Computed values

* cadmium iodide (CdI2), sheet: DFT (PBE) lowest optical phonon frequency at Γ (imaginary shown as negative) 45.48 cm-1
* Ni3Cu3Sn2 (Pm): PET-OMat-S (machine-learned potential) lowest optical phonon frequency at Γ (imaginary shown as negative) 84.54 cm-1
* InLiO (P4/mmm), at 10 GPa: DFT-LDA lowest optical phonon frequency at Γ (imaginary shown as negative) 70.08 cm-1
* tantalum tungsten nitride (TaWN2) (#25): MACE-MPA-0 (machine-learned potential) lowest optical phonon frequency at Γ (imaginary shown as negative) 118.6 cm-1
* tungsten molybdenum selenide (WMoSe4), sheet: DFT (PBEsol) lowest optical phonon frequency at Γ (imaginary shown as negative) 102.9 cm-1
* C11b WSi2, -3.6% biaxial strain in the (001) plane: DFT (PBE) lowest optical phonon frequency at Γ (imaginary shown as negative) 297.1 cm-1
* Li-Ag compound LiAg7 (#225): DFT-LDA lowest optical phonon frequency at Γ (imaginary shown as negative) 68.41 cm-1
* HfTi2CN2 (#107): MACE-MPA-0 (machine-learned potential) lowest optical phonon frequency at Γ (imaginary shown as negative) 142.2 cm-1